Task: estimate the HSE06 result for Si on Hf's site next to interstitial Cu in monoclinic HfO2 (space group P21/c).
Answer: spin magnetic moment in the +3 charge state 0 μ_B, spin magnetic moment in the +2 charge state 1 μ_B, spin magnetic moment in the +1 charge state 0 μ_B, spin magnetic moment in the 0 charge state 1 μ_B and spin magnetic moment in the -1 charge state 0 μ_B

Q: What does HSE06 give for the (V_Si–V_Si) defect complex in 4H-carborundum (remark: v_Si–v_Si(-2) can rearrange into a lower defect; another spin is within 0.1 eV)?
A: The spin magnetic moment in the -2 charge state is 6 μ_B.

Q: What does HSE06 give for Ge on Zr's site next to a vacancy of O in monoclinic ZrO2 (space group P21/c)?
A: The spin magnetic moment in the +2 charge state is 0 μ_B, the spin magnetic moment in the 0 charge state is 0 μ_B, the spin magnetic moment in the -1 charge state is 1 μ_B and the spin magnetic moment in the -2 charge state is 0 μ_B.